DFT results

When Ca23HgSb8(BO3)8 (space group P3) is calculated with r2SCANh, the net magnetic moment is 0.0 μB per atom.
We ran r²SCAN on Pd6Si2As (space group P-62m) and found that its formation energy is -0.6 eV per atom.